Calculated properties

Crystal; Symmetry; Functional; Mixing enthalpy with respect to I4/mmm Ti2Co and I4/mmm Ti2Ni [meV atom⁻¹]
CoNiTi4; Cmmm, No. 65; MACE-MPA-0 (machine-learned potential); 9.633